First-principles data

1. GaAl$_{6}$P$_{4}$As$_{3}$ in R3m, no. 160: DFT (PBEsol) CBM effective mass 0.32 m_e
2. AlAsSiS in P3m1, no. 156, +0.5% biaxial strain in the (0001) plane: LAK CBM effective mass 0.57 m_e
3. C$_{4}$S$_{6}$ in P2$_{1}$/c, no. 14, at 3 GPa: r2SCAN+D3(BJ) CBM effective mass 0.99 m_e
4. KAgHgS$_{2}$ in C2/m, no. 12, -3% biaxial strain in the (010) plane: DFT (r2SCAN) CBM effective mass 0.20 m_e